DFT results

r2SCAN meta-GGA run on polar orthorhombic (Pca21) ZrO2 with N on 3.12% of the anion sites and compensating vacancies on 1.56% of the O sites, (001) film at 0% biaxial strain, Zr32O61N2 cell, uniform polarization reversal with the polar and spacer layers swapping roles (remark: not checked against measurements) finished: ΔEsw (switching barrier) = 47.2 meV per formula unit, energy difference between the reversed and initial states at fixed dopant positions = 32.2 meV per formula unit, Ps along c (ΔP/2) = 48.6 μC/cm²
DFT-LDA run on polar orthorhombic (Pca21) HfO2 with La on 3.12% of the cation sites, Y on 3.12% of the cation sites and compensating vacancies on 1.56% of the O sites, stress-free, one quasi-random Hf30LaYO63 cell, lowest unconstrained path found for polarization reversal in 32 formula units (remark: not checked against measurements) finished: ΔEsw (switching barrier) = 47.0 meV per formula unit
DFT-LDA run on Hf0.5Zr0.5O2:Ca (Pca2₁, 6.25% cation-site substitution, 3.12% of O sites vacant for charge balance), biaxially strained (-2%) (111) film, single Hf15Zr15Ca2O62 SQS, coherent polarization reversal by exchange of the polar and nonpolar spacer layers (remark: not checked against measurements) finished: ΔEsw (switching barrier) = 62.6 meV per formula unit, energy difference between the reversed and initial states at fixed dopant positions = 56.6 meV per formula unit, Ps along c (ΔP/2) = 51.3 μC/cm²
r2SCAN+rVV10 run on ZrO2:Sr (Pca2₁, 6.25% cation-site substitution, 3.12% of O sites vacant for charge balance), (111) film, equibiaxial strain 0%, one SQS realization (Zr30Sr2O62), lowest unconstrained path found for polarization switching in 32 f.u. (remark: not checked against measurements) finished: ΔEsw (switching barrier) = 23.4 meV per formula unit